Calculated properties

1. Zr7V(P2O7)8 (P-1): PBE0 ΔE_f -2.74 eV/atom
2. cubic LaMn3V4O12 (Im-3): r2SCAN+U ρ_calc 5.54 g cm⁻³
3. tetragonal Mn3FeAl4 (P4/mmm): DFT (r2SCAN) ΔE_f -0.29 eV/atom
4. triclinic Mn4Al11 (P-1): DFT (r2SCAN) magnetic moment per atom 0.14 μB per atom
5. rhombohedral MoPd4 (R-3m): r2SCAN+rVV10 bulk modulus B_0 213 GPa
6. hexagonal LaGaBi2(30-31) slab (P6/mmm): r2SCAN+rVV10 γ_surf 0.82 J/m2
7. rhombohedral Bi3Se2 (R-3m): r2SCAN+rVV10 magnetic moment per atom 0.00 μB per atom
8. monoclinic La2(CN2)3 (C2/m): hybrid DFT (HSE06) calculated band gap E_g 3.80 eV
9. tetragonal CuMg2GaSe4 (I-42m), neutral vacant Cu site, Cu-rich regime: DFT (r2SCAN) E_form 0.72 eV
10. orthorhombic Sc4Se3S (Cmmm): DFT (r2SCAN) Wulff shape elongation 1.01, flatness of the minimum-surface-energy crystal shape 1.007, relative area of the most exposed facet family in the Wulff construction 67 %, average surface energy γ_avg of the Wulff particle 0.54 J/m2, formation energy of a 5 nm nanoparticle -1.792 eV/atom, Wulff shape sphericity Ψ 0.81
11. hexagonal TiVB4(10-12) slab (P6/mmm): RPBE ΔE_H (RPBE) -0.69 eV, OH adsorption energy (RPBE) -1.02 eV, relative adsorption energy E_ad(H) − E_ad(OH) at the RPBE level 0.33 eV
12. Al2CS (I-42d): DFT (r2SCAN) modulus of elasticity in shear 75 GPa, elastic modulus 186 GPa